Calculated properties

Within harmonic transition-state theory on r2SCAN+rVV10//rev-vdW-DF2, the elementary step CH3C(O)CHCCH2* + * → CH3C(O)CHCCH* + H* on Mo(321) (remark: the same calculation in rev-vdW-DF2 missed its lab check on barriers) is found to have a log10 of the forward rate coefficient in s⁻¹ at 200 °C of 10.2, a log10 of the forward rate coefficient in s⁻¹ at 300 °C of 10.7, a log10 of the forward rate coefficient in s⁻¹ at 400 °C of 11.1, a base-10 logarithm of the per-site reverse rate constant in s⁻¹ at 300 °C and unit coverages of 1.3 and a base-10 logarithm of the reactive sticking coefficient at 300 °C of 0.0. Within harmonic transition-state theory on RPBE//rev-vdW-DF2, the reaction RuO(tmm)* → RuO* + tmm* on Ru(0001) (tmm: trimethylenemethane) is found to have a log10 of the forward rate coefficient in s⁻¹ at 200 °C of 7.9, a log10 of the forward rate coefficient in s⁻¹ at 300 °C of 8.9, a log10 of the forward rate coefficient in s⁻¹ at 400 °C of 9.6 and a base-10 logarithm of the per-site reverse rate constant in s⁻¹ at 300 °C and unit coverages of 5.8.